Calculated properties

(101) GeTi2 surface in P4/nmm, 9.7 Å thick film | HSE06 | computed band-gap energy: 0.00 eV
(100) C2N2Nb3Ti surface in I4/mmm, 8.8 Å thick film | HSE06 | computed band-gap energy: 0.00 eV
(010) AgInMgSe3 surface in Cm, 6.4 Å thick film | HSE12s | computed band-gap energy: 2.26 eV
(10-10) F3Ir surface in R-3c, 4.3 Å thick film | HSEsol | computed band-gap energy: 0.00 eV